Calculated properties

Formula  Space group  Functional  Result
Ba3Bi2O7  I4/mmm  r²SCAN  percent change in lattice parameter a per 1% change in volume 0.35; relative change in cell parameter c (%) for a relative volume change of 1% 0.31
FeScIrO6  P-31c  r²SCAN+U  hull distance 99 meV per atom; ρ 6.61 g/cm³; heat of formation with spin-orbit effects included -1.840 eV per atom